Computed values

Q: What does r2SCAN give for Co3Si2 in P4/mmm?
A: The density is 7.335 g/cm³, the mean distance to the nearest neighbour is 2.357 Å, the lattice constant a is 2.741 Å, the lattice constant c is 14.04 Å and the mean distance from the Si site to its 8 nearest neighbours is 2.370 Å.

Q: What does r2SCAN give for BaSc2Te4O12 in P-1?
A: The mean electron mass is 1.39 m_e.

Task: estimate the r2SCAN result for h-zirconium ruthenium phosphide in P-62m.
Answer: energy of formation -1.2 eV/atom

Q: What does PBEsol give for FeNi9Zn2 in P4/mmm (at 2.5 GPa)?
A: The density of states within about 0.4 eV of the Fermi level is 1.051 states/eV per atom, the spin polarisation near the Fermi level is -32.42 % and the largest spin moment on one atom is 2.611 μB.

Q: What does r2SCAN give for PdTa2O6 in P-421m?
A: The volume is 12 Å³/atom.

Task: estimate the PET-OMat-S (machine-learned potential) result for Ti2Ir2Co2CdGa in P-4m2.
Answer: lowest optical phonon at the zone centre (negative if imaginary) 86.63 cm⁻¹

Task: estimate the PBEsol result for intermetallic UAu2 in Cmcm.
Answer: net moment 0.9 μB/atom

Q: What does r2SCAN give for intermetallic Fe2Pt in P-3m1 (at 10 GPa)?
A: The volume is 13 Å³/atom.

Q: What does r2SCAN give for Hf5ZrN2 (hafnium zirconium nitride) in C2?
A: The volume is 17 Å³/atom.

Q: What does PBEsol give for Pb2CdS2Se in Imm2?
A: The lowest optical phonon at the zone centre (negative if imaginary) is -56.71 cm⁻¹.

Task: estimate the PET-OMat-S (machine-learned potential) result for Hg2SSe in R3m (R3m ordering, 38% unlike pairs).
Answer: volume 29 Å³/atom

Q: What does PET-OMAD-S (machine-learned potential) give for InGa3Al2N6 (indium gallium aluminum nitride) in C222 (biaxially strained by -3% in the (001) plane)?
A: The volume is 11 Å³/atom.

Q: What does r²SCAN+rVV10 give for Ge5Se6 in R-3m (in the Sn5Se6 lattice)?
A: The mean distance to the nearest neighbour is 2.703 Å and the mean distance from the Ge site to its 6 nearest neighbours is 2.837 Å.

Task: estimate the PBEsol result for Lu2OS2 in P2_1/c (at 2.5 GPa) (remark: doubtful).
Answer: mean electron mass 1.46 m_e

Q: What does rVV10 give for C18H8N4O2 in C2/m (+2% uniaxial strain along [100])?
A: The calculated smallest direct gap is 1.452 eV.

Q: What does r2SCAN give for Ta8Ru3Zn in P4/mmm (at 8 GPa)?
A: The change in volume is -3.208 %.

Task: estimate the vdW-DF-C09 result for Tl2O2ClBr in Pmm2 (remark: doubtful).
Answer: hole mass (harmonic mean over directions) 1.868 m_e

Q: What does PET-OMat-S (machine-learned potential) give for intermetallic NbMnFe in Imma (+2% axial strain in the [100] direction)?
A: The volume is 13 Å³/atom.

Q: What does HSE06 give for Ni3N2 (nickel nitride) in R-3c (in the Cr3N2 lattice)?
A: The calculated band gap is 0.0 eV.

Task: estimate the PBEsol result for CrRuP in Pnma (+0.8% biaxial strain in the (001) plane).
Answer: volume 13 Å³/atom

Task: estimate the PET-OMat-S (machine-learned potential) result for InGa2Al3As6 (indium gallium aluminum arsenide) in P3m1.
Answer: energy of formation -0.4 eV/atom

Task: estimate the r2SCAN result for intermetallic Ru7Ga3 in C2/m (in the Fe7Ga3 lattice).
Answer: mean distance from the Ru site to its 12 nearest neighbours 2.596 Å

Task: estimate the PBEsol+D3 result for MgCdHg2Se4 (magnesium cadmium mercury selenide) in Amm2 (remark: doubtful: it includes the strain energy of another functional's geometry).
Answer: energy relative to the I-42m order -0.223 meV/atom

Q: What does r2SCAN give for intermetallic Ti3W2Rh in P4/mmm?
A: The volume is 15 Å³/atom.

Task: estimate the LDA result for sulfur(IV) oxide (SO2) in Aea2.
Answer: calculated smallest direct gap 2.647 eV

Task: estimate the r2SCAN result for Sn5Se5S in Cm.
Answer: volume 27 Å³/atom

Task: estimate the r2SCAN result for cubic perovskite barium bismuth oxide (remark: doubtful: the cells may differ in a second way, such as a distortion that only some of them made, so their differences needn't come from the stated change).
Answer: density of states within about 0.4 eV of the Fermi level 0.141 states/eV per atom

Q: What does rMS-RPBEl give for FeCo7 in Fm-3m?
A: The net moment is 1.9 μB/atom.

Q: What does PBEsol give for Mo3AlC2 in P63/mmc?
A: The bulk modulus is 231 GPa.

Q: What does AM05 give for intermetallic Hf2Fe2In in P4/mbm (remark: doubtful: it includes the strain energy of another functional's geometry)?
A: The energy of formation is -0.2 eV/atom.

Q: What does PBEsol give for Ti2InN in R3m (-1.5% biaxial strain in the (11-20) plane)?
A: The density of states within about 0.2 eV of the Fermi level is 0.572 states/eV per atom, the mean Fermi velocity is 2.670 10⁵ m/s, the energy relative to the unstrained cell is 6.360 meV/atom and the mean in-plane stress, positive in tension is -4.826 GPa.

Task: estimate the PBEsol+D3(BJ) result for GaAl2P3 (gallium aluminum phosphide) in Cc.
Answer: calculated band gap 1.4 eV